r2SCAN+rVV10 run on SnTaS4 [C2/m] finished: reflectance at a wavelength of 450 nm = 31 %, reflectance at a wavelength of 550 nm = 32 %, reflectance at a wavelength of 633 nm = 35 %, reflectance at a wavelength of 650 nm = 35 %
r²SCAN run on La2Rh3AlSi4 [P-4m2] finished: reflectance at a wavelength of 450 nm = 44 %, reflectance at a wavelength of 550 nm = 45 %, reflectance at a wavelength of 633 nm = 45 %, reflectance at a wavelength of 650 nm = 48 %
r²SCAN run on DyNiGa2 [Cmcm] finished: reflectance at a wavelength of 450 nm = 46 %, reflectance at a wavelength of 550 nm = 51 %, reflectance at a wavelength of 633 nm = 61 %, reflectance at a wavelength of 650 nm = 62 %
r2SCAN+rVV10 run on La4SbAs2P [P2/m] finished: reflectance at a wavelength of 450 nm = 36 %, reflectance at a wavelength of 550 nm = 31 %, reflectance at a wavelength of 633 nm = 34 %, reflectance at a wavelength of 650 nm = 34 %